[LDA] HfOI2 in R3m: volume = 23 Å³/atom
[HSE06] rhombohedral V2TaZrO6 in R3, #146: largest spin moment on one atom = 2.523 μB
[HSE06+BSE] triclinic C6H16Ga2Cl4N2 in P-1, #2: binding energy of the lowest direct exciton = 1.887 eV, energy of the lowest bright exciton = 4.880 eV, refractive index at 589 nm with excitons = 1.738
[SevenNet-l3i5 (machine-learned potential)] Ti7Mo6 in R-3m: shear modulus (Hill average) = 28.69 GPa, Young's modulus (Hill average) = 81.47 GPa, elastic constant C11 = 229.7 GPa, elastic constant C12 = 159.7 GPa, elastic constant C13 = 138.7 GPa, elastic constant C33 = 200.7 GPa
[rev-vdW-DF2] CsInBiH in P3m1: bulk modulus = 19 GPa
[HSE06] AuSbO2 in R-3m, -3% biaxial strain in the (0001) plane: calculated band gap = 0.8 eV
[r2SCAN] orthorhombic lutetium monogermanide in Cmcm, #63, keeping the YGe lattice: transverse speed of sound in a polycrystal = 2.196 km/s, elastic Debye temperature = 255.3 K
[PBEsol] rhombohedral Sc3LaO6 in R-3, #148: energy of formation = -3.5 eV/atom